First-principles data

According to r2SCAN meta-GGA, Nb7Co6 (space group R-3m) (at 4 GPa) has a volume of 14 Å³ per atom.
According to MACE-MPA-0 (machine-learned potential), Ga3Co2Mn (space group P4/mmm, #123) (remark: without LO-TO splitting) has a top optical phonon of 223 cm⁻¹.
According to DFT (PBEsol), CdBaNaSb (space group P4/nmm, #129) has a volume of 31 Å³ per atom.
According to r²SCAN+D3(BJ), Sn2ZrS3Se3 (space group Cm, #8) has a density of 4.948 g/cm³, a mean distance to the nearest neighbour of 2.612 Å, a lattice constant a of 13.86 Å, a lattice constant b of 3.734 Å, a lattice constant c of 8.897 Å and a β of the conventional cell of 105.4 °.
According to SevenNet-l3i5 (machine-learned potential), Sb2SeO6 (space group Ccce, #68) has a volume of 13 Å³ per atom.
At the HSE06 hybrid DFT level, β-FeSi2 (+3% biaxial strain in the (100) plane) (remark: doubtful: two programs disagree under PBEsol) shows a mean electron mass of 2.95 electron masses.
At the r²SCAN+D3(BJ) level, C4Cl3CoO4Ge (space group R3, #146) (on the lattice of C4Cl3CoO4Si) shows a shear modulus (Hill average) of 4.43 GPa, a Young's modulus (Hill average) of 11.65 GPa, an elastic constant C11 of 17.12 GPa, an elastic constant C12 of 9.51 GPa and an elastic constant C13 of 3.04 GPa.
According to OFR2, Sc5GeTe4 (space group I4/m, #87) has a density of states within about 0.2 eV of the Fermi level of 0.641 states/eV per atom.
At the DFT (PBEsol) level, CsRbCd2SbP (space group P-3m1) (on the lattice of CsRbZn2SbP) shows a mean distance to the nearest neighbour of 2.908 Å and a mean distance from the Cd site to its 3 nearest neighbours of 2.543 Å.
According to DFT (PBEsol), BiScCa2O6 (space group Fm-3m, #225) has a volume of 14 Å³ per atom.
According to r²SCAN+SOC, CuAuPd6 (space group P4/mmm, #123) (-1.2% uniaxial strain along [001]) (remark: doubtful) has a density of states within about 0.2 eV of the Fermi level of 1.015 states/eV per atom.
According to r2SCAN meta-GGA, InSiGe2C3N (space group Pm, #6) has a mean electron mass of 0.35 electron masses.